DFT results

harmonic transition-state theory on rev-vdW-DF2 run on the reaction MoCp(CO)2(NO)* → Mo(CO)2(NO)* + (Cp)* on Mo(110) precovered with 11.4 H per nm², 1.75 nm² cell (remark: this method missed its lab check on clean surfaces' barriers; an adsorbed state may be short-lived; DFT didn't follow the whole path; may be too fast, as any rise to the separated fragments isn't counted) finished: 200 °C forward rate constant, log10(k/s⁻¹) = -31.6, 300 °C forward rate constant, log10(k/s⁻¹) = -23.7, 400 °C forward rate constant, log10(k/s⁻¹) = -18.1
harmonic transition-state theory on r2SCAN+rVV10//rev-vdW-DF2 run on dissociation of adsorbed CH₂CO into adsorbed CH₂C and O on Ru(0001) (remark: the same calculation in rev-vdW-DF2 missed its lab check on barriers) finished: 200 °C forward rate constant, log10(k/s⁻¹) = 1.6, 300 °C forward rate constant, log10(k/s⁻¹) = 3.6, 400 °C forward rate constant, log10(k/s⁻¹) = 5.0, log10 kb (s⁻¹ per site, unit coverages) at 300 °C = -7.0, log10 of the reaction probability per gas-surface collision at 300 °C = 0.0